Computed values

compound; symmetry; system; experimental value; method; remark; bulk modulus [GPa]
AlAuTi₂; #139; -; -; MACE-MPA-0 (machine-learned potential); -; 140
LaB₆; #221; -; bulk modulus = 170 GPa (200 K, from elastic constants); r²SCAN; -; 180
Gd₂BaSe₃; #164; -; -; GGA-PBEsol; not the ground state; 62
Cu₂YMg; #225; -; -; GGA-PBEsol; -; 78
AuNi₃O; #221; -; -; PET-MAD-S 1.6 (machine-learned potential); -; 208
AlCrLa₂O₆; #123; -; -; HSE; not the ground state; 209
VMnCoGe; P4mm; -; -; GGA-PBEsol; -; 237
WSi; #129; -; -; GGA-PBEsol; -; 255
Cu₅Ag; #10; -; -; r²SCAN; -; 148
Al₂Ga₂NP₃; #8; -; -; GGA-PBEsol; -; 101
B₂CSe; #122; -; -; SevenNet-0 (machine-learned potential); -; 172
TiW2; P63/mmc; -; -; HSE; -; 234
IrBa₂O₄; #139; cell parameters taken from Sr₂IrO₄; -; GGA-PBEsol; -; 212
InSc₃YN₅; #44; -; -; MACE-MPA-0 (machine-learned potential); -; 177
BiLiSr; #187; -; -; r²SCAN; -; 30
InAg₄Ba₂Ge₃; #115; cell parameters taken from Ba₂Ag₄InSn₃; -; GGA-PBEsol; -; 34
ordered ScSb₀.₅As₀.₂₅P₀.₂₅; #164; -; -; SevenNet-0 (machine-learned potential); -; 76
CdNa₂GeS₄; #121; -; -; GGA-PBEsol; -; 40
L12 AgCu₃; -; -; -; GGA-PBEsol; -; 151
ZnPb₅S₂Te₄; #8; -; -; PET-OMat-S (machine-learned potential); -; 20
SnHf₅N₈; #216; -; -; GGA-PBEsol; -; 218
RhReHf₂; #123; -; -; PET-OMat-S (machine-learned potential); -; 189
Ga₂Mn₂Sc₂C; #12; -; -; MACE-MPA-0 (machine-learned potential); -; 96
Re₃Ir; #221; -; -; GGA-PBEsol; -; 398
RhGe₂; #225; -; -; PET-MAD-S 1.6 (machine-learned potential); -; 124
Al₂CuCoAg₂Ti₂; #115; -; -; r²SCAN; doubtful; 137
PbCd4Se5; I-4; -; -; GGA-PBEsol; -; 47
Zn₆ScY; #123; -; -; PET-MAD-S 1.6 (machine-learned potential); -; 72
1T-ZrTe₂; -; -; -; r2SCAN+D3(BJ); -; 27
ordered PbMgS₀.₅Se₁.₅; #99; -; -; GGA-PBEsol; -; 55
Cr2Pd2AgAu3; Fmmm; -; -; MACE-MPA-0 (machine-learned potential); -; 133
Ni₄PtCoFe₆; #38; -; -; EAM (force field); -; 147